formula & case & functional & remark & isotropic hyperfine coupling constant a$_{iso}$ for ruthenium-101 [MHz] & ¹⁰¹Ru uniaxial hyperfine parameter (A∥ − A$_{iso}$)/2 [MHz] \\
\hline
alpha-aluminum(III) oxide & ruthenium-for-aluminum substitution, charge 0, spin 1/2, about C3 symmetry, nucleus: Ru with 6 O at 2.00 to 2.03 Å, part of the defect and with the most spin & PBEsol on HSE06 geometries & transition-metal guests' couplings missed their lab check; the orbital term is left out, and may be large & 47.9 & -35.4 \\